formula & space group & functional & result \\
\hline
Mg$_2$PtPd & P4/mmm, #123 & PET-OMat-S (machine-learned potential) & elastic constant C44 69.87 GPa; Poisson's ratio (Hill average) 0.294; longitudinal speed of sound in a polycrystal 4.422 km/s; transverse speed of sound in a polycrystal 2.390 km/s; elastic Debye temperature 315.3 K \\
PdInSn & F$\bar{4}$3m, #216 & PBEsol & elastic constant C44 30.13 GPa; Poisson's ratio (Hill average) 0.355; longitudinal speed of sound in a polycrystal 3.858 km/s; transverse speed of sound in a polycrystal 1.827 km/s; elastic Debye temperature 219.2 K \\
InGaSb$_2$ & P3m1, #156 & PBEsol & elastic constant C44 19.85 GPa; Poisson's ratio (Hill average) 0.277; Vickers hardness (empirical estimate) 3.647 GPa; longitudinal speed of sound in a polycrystal 3.727 km/s; transverse speed of sound in a polycrystal 2.071 km/s; elastic Debye temperature 217.3 K \\
TiCo$_4$Ge$_3$ & I4/mmm, #139 & PET-OMat-S (machine-learned potential) & elastic constant C44 49.19 GPa; Poisson's ratio (Hill average) 0.386; longitudinal speed of sound in a polycrystal 5.008 km/s; transverse speed of sound in a polycrystal 2.156 km/s; elastic Debye temperature 313.0 K \\
NbNiCuAl & F$\bar{4}$3m, #216 & PBEsol & elastic constant C44 90.31 GPa; Poisson's ratio (Hill average) 0.363; longitudinal speed of sound in a polycrystal 5.849 km/s; transverse speed of sound in a polycrystal 2.715 km/s; elastic Debye temperature 383.6 K \\
VTiTaO$_6$ & P4$_2$nm, #102 & MACE-MPA-0 (machine-learned potential) & elastic constant C44 79.86 GPa; Poisson's ratio (Hill average) 0.306; longitudinal speed of sound in a polycrystal 7.178 km/s; transverse speed of sound in a polycrystal 3.795 km/s; elastic Debye temperature 563.3 K \\
Ba$_3$GaO$_5$ & I4/mcm, #140 & MACE-MPA-0 (machine-learned potential) & elastic constant C44 17.30 GPa; Poisson's ratio (Hill average) 0.351; longitudinal speed of sound in a polycrystal 3.949 km/s; transverse speed of sound in a polycrystal 1.891 km/s; elastic Debye temperature 241.1 K \\
Sc$_6$TeSe$_{12}$ & R$\bar{3}$, #148 & SevenNet-0 (machine-learned potential) & elastic constant C44 17.66 GPa; Poisson's ratio (Hill average) 0.381; longitudinal speed of sound in a polycrystal 3.980 km/s; transverse speed of sound in a polycrystal 1.745 km/s; elastic Debye temperature 201.0 K \\